DFT results

[PBE] Ta₇Co₆ μ phase: volume = 14.3 Å³ per atom